First-principles data

r²SCAN gives Mg5Sn4Bi (space group P4/mmm) an electric field gradient V_zz at Bi of -36.3 ×10²¹ V/m², an EFG asymmetry parameter η at the Bi site of 0.00, a magnitude of C_Q(Bi) of 371 MHz and a frequency of the uppermost Bi NQR line of 61.8 MHz.
r2SCAN shifted to the HSE06 gap gives Li2TaO3 (space group C2/m) a long-wavelength refractive index of 2.20, a clamped-ion dielectric permittivity ε(∞) of 4.86, a refractive index at a wavelength of 589 nm of 2.79, a birefringence in the long-wavelength limit of 0.556, a refractive-index anisotropy at 589 nm of 1.453 and a direct optical absorption onset E_onset at 1 μm⁻¹ of 2.04 eV.